{"compound": "Sn2PtS6 (tin platinum sulfide)", "space_group": "C2/m, no. 12", "system": "freestanding sheet, 2 layers", "method": "r2SCAN+rVV10", "hole conductivity effective mass (directional harmonic mean) [m_e]": 0.505}
{"compound": "AsS4Sc", "space_group": "I-4, no. 82", "method": "r2SCAN+D3(BJ)-ATM", "hole conductivity effective mass (directional harmonic mean) [m_e]": 1.568}
{"compound": "InGeTe3", "space_group": "P-31m", "method": "HSE06+D3(BJ)", "remark": "doubtful", "hole conductivity effective mass (directional harmonic mean) [m_e]": 0.290}
{"compound": "ordered Rb0.2Na0.8I", "space_group": "C2/m, no. 12", "method": "DFT (PBEsol)", "hole conductivity effective mass (directional harmonic mean) [m_e]": 0.830, "G_Hill [GPa]": 7.63, "polycrystalline Young's modulus (Hill) [GPa]": 19.58, "Poisson's ratio from the Hill-averaged bulk and shear moduli": 0.283, "isotropic aggregate V_P [km s⁻¹]": 2.586}
{"compound": "KCaBrI2", "space_group": "P21/m", "method": "r2SCAN+D3(BJ)", "hole conductivity effective mass (directional harmonic mean) [m_e]": 1.532}
{"compound": "Cs2SrZn2S4", "space_group": "C2/m", "method": "r2SCAN+D3(BJ)-ATM", "remark": "doubtful", "hole conductivity effective mass (directional harmonic mean) [m_e]": 0.961}
{"compound": "Ca2CdI6 (calcium cadmium iodide)", "space_group": "P-31m, no. 162", "method": "r2SCAN+D3(BJ)", "hole conductivity effective mass (directional harmonic mean) [m_e]": 0.750}
{"compound": "Al4B2N2As3P", "space_group": "P1", "method": "MGGAC", "hole conductivity effective mass (directional harmonic mean) [m_e]": 0.425}
{"compound": "Ca4TeSF4", "space_group": "Cmmm", "method": "HSE06 hybrid DFT", "hole conductivity effective mass (directional harmonic mean) [m_e]": 0.636, "mixing enthalpy with respect to I4/mmm Ca2TeF2 and I4/mmm Ca2SF2 [meV per atom]": 22.61}
{"compound": "ordered ZnSe0.2Te0.8", "space_group": "I-4m2, no. 119", "method": "vdW-DF2", "hole conductivity effective mass (directional harmonic mean) [m_e]": 0.160}
{"compound": "Mg2Cd2ZnS5", "space_group": "Imm2", "method": "DFT (PBEsol)", "hole conductivity effective mass (directional harmonic mean) [m_e]": 0.506, "G_Hill [GPa]": 19.90, "polycrystalline Young's modulus (Hill) [GPa]": 53.99, "Poisson's ratio from the Hill-averaged bulk and shear moduli": 0.356, "isotropic aggregate V_P [km s⁻¹]": 4.939}
{"compound": "AlGeO3", "space_group": "P-31m, no. 162", "method": "vdW-DF", "hole conductivity effective mass (directional harmonic mean) [m_e]": 0.679}
{"compound": "GaAlS3 (gallium aluminum sulfide)", "space_group": "Cmc2_1, no. 36", "system": "freestanding sheet, 1 layer", "method": "rVV10", "hole conductivity effective mass (directional harmonic mean) [m_e]": 0.629}
{"compound": "Zr2TiSnO8 (zirconium titanium tin oxide)", "space_group": "C222, no. 21", "method": "mBJ", "remark": "doubtful", "hole conductivity effective mass (directional harmonic mean) [m_e]": 5.091}
{"compound": "GeP4SiZn2", "space_group": "I-4, no. 82", "method": "r2SCAN meta-GGA", "hole conductivity effective mass (directional harmonic mean) [m_e]": 0.293, "G_Hill [GPa]": 57.45, "polycrystalline Young's modulus (Hill) [GPa]": 141.8, "mixing enthalpy with respect to I-42d ZnSiP2 and I-42d ZnGeP2 [meV per atom]": 0.214, "Poisson's ratio from the Hill-averaged bulk and shear moduli": 0.234, "isotropic aggregate V_P [km s⁻¹]": 6.596}
{"compound": "Cd3SSeTe4Zn3", "space_group": "Cm, no. 8", "method": "DFT (PBEsol)", "hole conductivity effective mass (directional harmonic mean) [m_e]": 0.163}
{"compound": "CdPb3SSe3", "space_group": "Cm, no. 8", "method": "HLE16", "hole conductivity effective mass (directional harmonic mean) [m_e]": 0.371}
{"compound": "CsKPtTe2 (cesium potassium platinum telluride)", "space_group": "Imm2, no. 44", "method": "DFT-LDA", "remark": "doubtful", "hole conductivity effective mass (directional harmonic mean) [m_e]": 0.903}
{"compound": "InGa3Se4", "space_group": "P2/m", "system": "sheet, 1 layer", "method": "r2SCAN-L", "remark": "doubtful", "hole conductivity effective mass (directional harmonic mean) [m_e]": 3.310}
{"compound": "Ag3AlGa2S6", "space_group": "P31m", "method": "r2SCAN meta-GGA", "remark": "doubtful", "hole conductivity effective mass (directional harmonic mean) [m_e]": 0.599}
{"compound": "Sc2InGa2N5 (scandium indium gallium nitride)", "space_group": "C2/m, no. 12", "method": "DFT-LDA", "remark": "doubtful", "hole conductivity effective mass (directional harmonic mean) [m_e]": 0.657}
{"compound": "Ba2H2Se3TeY2", "space_group": "Fmmm, no. 69", "method": "r2SCAN meta-GGA", "hole conductivity effective mass (directional harmonic mean) [m_e]": 0.375, "mixing enthalpy with respect to P4/mmm BaYSe2H and P4/mmm BaYTe2H [meV per atom]": 14.23}
{"compound": "SSe4TeW3", "space_group": "Cm, no. 8", "method": "GFN1-xTB (tight binding)", "remark": "doubtful: it relaxed to a cell whose proportions differ from the given one's by over 8%", "hole conductivity effective mass (directional harmonic mean) [m_e]": 1.319, "mixing enthalpy with respect to Cm W3Se5Te and Cm W3S5Te [meV per atom]": -8.469}
{"compound": "ordered Cd0.625Hg0.375O", "space_group": "P1, no. 1", "method": "rev-vdW-DF2", "remark": "doubtful", "hole conductivity effective mass (directional harmonic mean) [m_e]": 1.070}